rhombohedral Sc2TeSe (space group R-3m, rhombohedral)
functional: RPA@r²SCAN
energy relative to the P63/mmc structure: 56.82 meV/atom